Computed values

Task: estimate the r²SCAN result for an O atom (bonded to 3 Ga; 2.69 Å from the defect) at an O vacancy holding one H (charge -1; as H on metal; the missing O was bonded to 1 In and 2 Ga; nearest metals Ga at 1.4 Å, Ga at 1.6 Å, In at 2.4 Å, Ga at 2.9 Å and Ga at 3.4 Å) in amorphous In-Ga-O with In:Ga = 1:5 (remark: not checked against measurements; a learned potential made the glass; metals trap two of the electrons, and in HSE06 such forms are almost never as stable as charge +1; without the cell's charged background, about 0.2 eV higher per unit of positive charge; with the core hole its sign may differ).
Answer: initial-state O 1s binding-energy shift (relative to its element's mean in the defect-free film) -0.12 eV and initial-state O 1s binding-energy shift (relative to the same atom without the defect) -0.16 eV